According to r2SCAN+rVV10, ZrO<sub>2</sub> (polar orthorhombic, No. 29) doped with Gd and Nb on 3.12% and 3.12% of the cation sites respectively (zero stress, single Zr<sub>30</sub>GdNbO<sub>64</sub> SQS, homogeneous polarization switching via the tetragonal phase) (remark: 4f levels left out) has a V/N<sub>cation</sub> at the transition state of 34.15 Å3 and a computed bandgap (at the transition state) of 3.76 eV. According to optB88-vdW//rev-vdW-DF2, the reaction Si(CH3)(OC(CF3)(CHC(CF3)(O)))* → hfac* + SiCH3* on Ru(0001) (hfac: hexafluoroacetylacetonate) (remark: the same calculation in rev-vdW-DF2 missed its lab check) has an E<sub>TS</sub> − E<sub>IS</sub>, with the adsorbed reactant as initial state of 0.29 eV. According to B3LYP-D4/C-PCM, the third transition state in the aqueous cleavage of the Si-Si bond of SiH2(OH)-SiH3 (a cluster model of silicon) by HF (3 further explicit waters, etchant at 1 mol/L, associative path; at this point: 3 H transfers) has a Si–Si distance to the leaving group of 4.103 Å and a modulus of the imaginary frequency ω<sub>i</sub> of 511 1/cm. At the ωB97M-V without VV10//ωB97X-D3(BJ) level, gaseous AlCpH2 (name: (cyclopentadienyl)dihydridoaluminium) (remark: not checked against measurements) shows a mean static electronic polarisability of 11.9 Å3. At the rev-vdW-DF2//r2SCAN+rVV10 level, W(CO)<sub>6</sub> adsorption on chlorinated monoclinic HfO<sub>2</sub>(-111) bearing 2.3 μ1-Cl and 6.9 μ2-Cl per nm² (non-dissociative adsorption, θ = 0.76 nm⁻²) (remark: not checked against measurements) shows a binding energy to the surface (negative if bound) of -0.39 eV. At the transition-state theory on rev-vdW-DF2//r2SCAN+rVV10 level, the reaction MoF6 → MoF5* + F* (opening one of the surface's Si-N bonds) on OH- and NH-terminated β-Si<sub>3</sub>N<sub>4</sub>(0001) (6.0 OH/nm², 6.0 NH/nm²) (A = 1.50 nm², P = 10 Pa) (remark: this method missed its lab check on sticking probabilities; a lower path may exist; includes a surface proton's move; other bonds change too; the product can fall back, so it assumes a further step that takes 1 s; the slab has a lower form; with estimated vibrations) shows a log10(r<sub>net</sub> / s⁻¹) per site at 150 °C, competing reactions neglected of -27.7, a log10(r<sub>net</sub> / s⁻¹) per site at 250 °C, competing reactions neglected of -24.0, a log10(r<sub>net</sub> / s⁻¹) per site at 350 °C, competing reactions neglected of -22.2 and a log10(r<sub>net</sub> / s⁻¹) per site at 450 °C, competing reactions neglected of -20.9. At the a mean-field microkinetic model on optB88-vdW//rev-vdW-DF2 (worse than guessing on published processes) level, Rh-on-Rh(111) thermal ALD with bis(ethylene)(cyclopentadienyl)rhodium dosed before N<sub>2</sub>H<sub>4</sub> in each cycle (doses: 10 Pa for 2 s then 100 Pa for 10 s, with 5 s purges) (remark: this model missed its lab check; the model has no sink for the precursor's carbon, so any that stays limits growth; no growth of Rh, with solid C favoured; that may be false, as this functional puts deposition too far uphill) shows a net growth per cycle (GPC) of Rh at 100 °C of 0.00 atoms/nm², a net growth per cycle (GPC) of Rh at 200 °C of 0.00 atoms/nm² and a net growth per cycle (GPC) of Rh at 300 °C of 0.00 atoms/nm². According to PBEsol, Y/Ta co-doped tetragonal Hf<sub>0.5</sub>Zr<sub>0.5</sub>O<sub>2</sub> (P42/nmc) with 3.12% Y and 3.12% Ta on the cation sites (zero stress, one Hf<sub>15</sub>Zr<sub>15</sub>YTaO<sub>64</sub> special quasirandom structure (SQS)) (remark: the same calculation in r2SCAN+rVV10 missed its lab check) has an energy above the polar orthorhombic phase (Pca2_1) of 45.8 meV per formula unit. At the DD-RSH-CAM level, vanadium replacing Zr in ZrO<sub>2</sub> (P4<sub>2</sub>/nmc) (remark: less sure for a partly filled d or f shell; this method missed its lab check) shows a (-/2-) level relative to the valence band maximum of 5.29 eV and a (-/2-) level's depth below the conduction band minimum of 1.37 eV. At the rev-vdW-DF2//r2SCAN+rVV10 level, AlCl3 on the (101) surface of α-cristobalite SiO2 carrying 4.9 OCH3 groups per nm² (intact molecule, surface coverage 0.61 nm^-2) (remark: not checked against measurements; counts from the monomer, though the vapour can be largely dimers; at best metastable, as a reacted form is lower in r2SCAN+rVV10) shows a binding energy to the surface (negative if bound) of -1.38 eV. At the r2SCAN with half a core hole level, an O atom (neighbours Ga at 1.90 Å (which has 4 O), Ga at 1.90 Å (4 O), Ga at 1.98 Å (4 O)) in a-InGaZnO<sub>4</sub> model prepared by cooling at 3 K/ps (sample 3, generated by quenching, no defect introduced, smeared by 1 eV, energy axis anchored to the peak position measured for ZnO) (remark: not checked against measurements; a learned potential made the glass) shows a X-ray absorption cross-section σ at O K-edge peak 1 of 2 of 1.22 Mb and an O K-edge XAS peak cross-section (peak 2 of 2) of 1.36 Mb. According to r2SCAN on HSE06 geometries, a complex of Cl replacing C and an interstitial H atom (Cl<sub>C</sub>–H<sub>i</sub>) in 4H-SiC (4H polytype, charge +1, spin 1/2, on the quasi-cubic site of C, about C1 symmetry, nucleus: Si with 4 C at 1.88 to 1.89 Å, 4.88 Å from the atom with the most spin) (remark: the isotropic part lacks core polarization) has a ²⁹Si isotropic hf coupling (A<sub>xx</sub> + A<sub>yy</sub> + A<sub>zz</sub>)/3 of -35.0 MHz and an axial spin-dipolar term b of the ²⁹Si A-tensor (A∥ = a<sub>iso</sub> + 2b) of -1.26 MHz. At the r2SCAN+rVV10 on rev-vdW-DF2 geometries level, an ordered monolayer of the phosphonic acid C10H6F17O3P (R-PO(OH)2 → RPO3H* + H*, R = 1H,1H,2H,2H-perfluorodecyl, H* on a surface anion) on clean (0001) facet of α-phase Al<sub>2</sub>O<sub>3</sub> (Γ = 2.04 molecules nm⁻², 2/cell) (remark: not checked against measurements; protons moved, so the layer isn't quite the equation's product; includes a rearrangement of the surface) shows an average reaction energy per adsorbate (uncoated surface and gas as reference, negative = favourable) of -4.99 eV. At the r2SCAN with spin–orbit coupling + Boltzmann transport with a constant mean free path level, Sr<sub>2</sub>GeN<sub>2</sub> (Cmce) (structure optimized with r2SCAN, axes chosen so that c > b > a) (remark: the same calculation in r2SCAN missed its lab check; its Fermi surface is small, so slight doping could change this greatly; the mean Hall coefficient's sign depends on the scattering that is assumed; so anisotropic that a polycrystal's value can lie far from the mean) shows an ordinary Hall coefficient for B ∥ a and ω<sub>cτ</sub> ≪ 1 at 295 K (R<sub>H</sub> < 0 for electrons) of 229 ×10⁻¹⁰ m³/C, an ordinary Hall coefficient R<sub>0</sub> at 295 K in a weak field parallel to b (negative for electron-like carriers) of -22.0 ×10⁻¹⁰ m³/C, an ordinary Hall coefficient R<sub>0</sub> in the low-field limit (T = 295 K, H ∥ c, negative for electrons) of -278 ×10⁻¹⁰ m³/C and a direction-averaged initial slope dρ_H/dB of the ordinary Hall resistivity at 295 K (negative if electron-like) of -23.7 ×10⁻¹⁰ m³/C. According to PBE0-D3(BJ)//ωB97X-D3(BJ), ion-pair production in the gas phase (e + PO<sub>2</sub>Cl → PO<sub>2</sub>⁺ + Cl⁻ + e) (remark: not checked against measurements) has a thermochemical onset at 0 K of 10.88 eV. According to r2SCAN-D4//PBE0-D3(BJ), the gas-phase reaction Pt(CO)3(SMe2) → Pt(CO)3 + Me2S (remark: not checked against measurements) has a BDE_298 of 49.1 kJ mol⁻¹.